Simulation summary

GGA-PBEsol predicts that Fe6SnSi (P4/mmm) (spins ferromagnetic) has a computed band gap of 0.00 eV. PET-OMat-S (machine-learned potential) gives CoNiAg$_{2}$Al$_{6}$ (Amm2) (remark: without LO-TO splitting) a highest zone-center phonon of 346 cm-1. HSE gives Sn$_{3}$Ge$_{5}$Se$_{8}$ (Cm) (Cm order with 75% unlike pairs) a computed smallest direct gap of 1.323 eV. GGA-PBEsol predicts that InGaAl5As7 (R3m, no. 160) (remark: doubtful) has a static dielectric constant of 12.9. PET-OMat-S+D3(BJ) (machine-learned potential) predicts that rhombohedral bismuth iron oxide (R3c) (+4.5% shear strain between [1-100] and [0001]) has an energy relative to the unstrained cell of 3.990 meV/atom and a shear stress of 2.200 GPa. GGA-PBEsol predicts that Na2ThF6 (Immm) has a computed band gap of 6.67 eV. rigid-ion Morse (force field) predicts that Mg$_{4}$Zn$_{3}$O$_{7}$ (R3m) has a shear modulus (Hill average) of 105.8 GPa, a Young's modulus (Hill average) of 264.6 GPa, an energy relative to the R-3m order with 14% unlike pairs of -0.135 meV/atom, a Poisson's ratio (Hill average) of 0.251, a longitudinal speed of sound in a polycrystal of 7.855 km/s and a transverse speed of sound in a polycrystal of 4.528 km/s. MACE-MPA-0 (machine-learned potential) gives AgPt$_{7}$ (R-3m) (at 7.5 GPa) a volume of 15.4 Å³/atom. GGA-PBEsol predicts that Sn$_{2}$Si$_{5}$ (R3m) has a formation energy of 0.13 eV/atom. PET-OMat-S (machine-learned potential) predicts that CaGd$_{2}$NiO$_{5}$ (Immm) has a lowest optical phonon at the zone centre (negative if imaginary) of -165.2 cm⁻¹. SevenNet-0 (machine-learned potential) gives a 2D form of PbFI (+2% uniaxial strain in its plane, at right angles to a shortest lattice vector, other dimensions held) a lowest optical phonon at the zone centre (negative if imaginary) of 29.15 cm⁻¹. HISS predicts that Ta$_{6}$WPd (I4/mmm) has an elastic constant C33 of 263.5 GPa, an elastic constant C44 of 125.1 GPa, a Poisson's ratio (Hill average) of 0.325, a longitudinal speed of sound in a polycrystal of 4.629 km/s, a transverse speed of sound in a polycrystal of 2.355 km/s and an elastic Debye temperature of 303.8 K. PET-MAD-S 1.6 (machine-learned potential) predicts that yttrium disilicide (Fm-3m) has an energy relative to the I41/amd structure of 819.6 meV/atom. r²SCAN predicts that NbAl$_{2}$ (P6$_{4}$22) (on the lattice of WAl2) has a density of states within about 0.2 eV of the Fermi level of 0.708 states/eV per atom. GGA-PBEsol predicts that Zn3S2Se (P63mc) (at 4 GPa) has a volume of 19.3 Å³/atom. evGW0@r2SCAN predicts that Pb$_{2}$SnS$_{3}$ (Pmmn) (-1% biaxial strain in the (001) plane) has a computed band gap of 1.16 eV. TASK predicts that In2ZrCl6 (P-31m) (at 6 GPa) has a computed band gap of 1.60 eV. vdW-DF2 gives ScCoTiSi$_{2}$ (C2/m) (remark: doubtful: it includes the strain energy of another functional's geometry) a formation energy of -0.55 eV/atom. GGA-PBEsol gives InTlF$_{6}$ (R-3) (remark: doubtful: two programs disagree under PBEsol) a hole mass (harmonic mean over directions) of 1.805 m_e. rev-vdW-DF2 predicts that carbon monoxide (Pnma) (at 2 GPa) has a volume of 16.0 Å³/atom. GGA-PBEsol predicts that HfCr$_{2}$N (Cmmm) has a formation energy of -0.57 eV/atom. MS-PBEl predicts that Cr$_{3}$Ni (Cmmm) has a density of states within about 0.2 eV of the Fermi level of 0.865 states/eV per atom and a mean Fermi velocity of 3.363 10⁵ m/s. r²SCAN predicts that Mg$_{6}$Cd$_{2}$Zn$_{4}$Te$_{3}$S$_{9}$ (Pm) has a median energy of the optical transitions of 6.364 eV. HSE gives Li$_{2}$AgTaSe$_{2}$S$_{2}$ (Fmm2) a lattice constant a of 8.234 Å, a lattice constant b of 8.314 Å, a lattice constant c of 11.22 Å, a density of 4.537 g/cm³ and a mean distance to the nearest neighbour of 2.395 Å.